crystal, case, functional, remark, sum of Al atomic spin populations [electrons], sum of Ca atomic spin populations [electrons], sum of N atomic spin populations [electrons], sum of Zn atomic spin populations [electrons]
2H-aluminum nitride, "calcium replacing aluminum complexed with zinc replacing aluminum, charge state +1, total spin 3/2, point group approx. Cs", HSE06 hybrid DFT, a state with opposed spins is lower; the ground state is unsure, -0.01, 0.13, 2.84, 0.04